Q: What does MS-B86bl give for AlAg₅ (Cmmm) (on the lattice of Pt5Al)?
A: The density of states within about 0.2 eV of the Fermi level is 0.275 states/eV per atom.

Q: What does PBEsol give for Bi₃AgPt₄Sr₂ (P4̄m2)?
A: The density of states within about 0.2 eV of the Fermi level is 0.459 states/eV per atom.

Task: estimate the PBEsol result for ErTiSi (P4/nmm) (+2.4% biaxial strain in the (110) plane, other dimensions held) (remark: doubtful: the cells may be in different spin or electronic states, so their differences needn't come from the stated change).
Answer: density of states within about 0.2 eV of the Fermi level 2.632 states/eV per atom, spin polarisation near the Fermi level -65.08 % and energy relative to the unstrained cell -1.819 meV/atom

Q: What does HSEsol give for A15 IrTi₃ (+2% uniaxial strain along [001])?
A: The density of states within about 0.2 eV of the Fermi level is 0.759 states/eV per atom, the energy relative to the unstrained cell is -0.978 meV/atom and the uniaxial stress, positive in tension is -0.139 GPa.

Task: estimate the PBEsol result for Ni₂Mn₃Cr (Amm2) (at 8 GPa).
Answer: density of states within about 0.2 eV of the Fermi level 1.281 states/eV per atom

Task: estimate the PBEsol result for Ga₂In₂NAs₃ (P3m1).
Answer: density of states within about 0.2 eV of the Fermi level 0.159 states/eV per atom

Task: estimate the rev-vdW-DF2 result for Ir3Te4 (R-3m).
Answer: density of states within about 0.2 eV of the Fermi level 0.892 states/eV per atom

Q: What does SCAN give for Si2Te3 (P-31m) (+2.25% shear strain between [1-100] and [11-20])?
A: The density of states within about 0.2 eV of the Fermi level is 0.347 states/eV per atom.

Q: What does PBEsol give for Ag₂BaAs₂ (I4/mmm) (on the lattice of BaMn2As2)?
A: The density of states within about 0.2 eV of the Fermi level is 0.487 states/eV per atom.

Q: What does mBEEF give for CuNi₂Co₇ (P3m1)?
A: The density of states within about 0.2 eV of the Fermi level is 0.655 states/eV per atom, the spin polarisation near the Fermi level is -59.98 % and the largest spin moment on one atom is 1.836 μB.

Task: estimate the LDA result for CuP2WSe6 (C2) (remark: doubtful: a missing or small moment may come from starting with too little spin, or none).
Answer: density of states within about 0.2 eV of the Fermi level 0.587 states/eV per atom

Task: estimate the N12 result for RuMo (R3̄m) (on the lattice of MoAg).
Answer: density of states within about 0.2 eV of the Fermi level 1.271 states/eV per atom and mean Fermi velocity 4.389 10⁵ m/s